alpha-Al2O3 (R-3c), Ca_Al–Ge_Al center, charge -1, spin 1/2, about C3 symmetry, nucleus: Al with 6 O at 1.82 to 1.99 Å, 2.83 Å from the atom with the most spin, mean of 3 alike by DD-PBE0 on HSE06 geometries (remark: this charge is never the stable one) => aluminum-27 nuclear quadrupole coupling eQV_zz/h 3.63 MHz, net spin within the atom's Voronoi cell -0.001 electrons
AlN, Ga_Al–V_N center, charge -2, spin 1/2, about Cs symmetry, nucleus: Al with 3 N at 1.99 to 2.01 Å, with the most spin by HSE => aluminum-27 nuclear quadrupole coupling eQV_zz/h 5.19 MHz, η 0.64, net spin within the atom's Voronoi cell 0.228 electrons, s-orbital spin population in the atom's PAW sphere 0.008 electrons, net p-electron spin within the atom's projector augmented-wave sphere 0.042 electrons, Nd↑ − Nd↓ in the atom's PAW sphere 0.023 electrons